A neutral iridium vacancy (VIr) (4-fold site) in ScIr6Si4 (space group P-6m2, #187) (supercell of 33 atoms) was studied in DFT (r2SCAN), where its average outward displacement of the defect's nearest neighbors equals -0.039 angstrom and its largest host-atom relaxation distance equals 0.095 angstrom.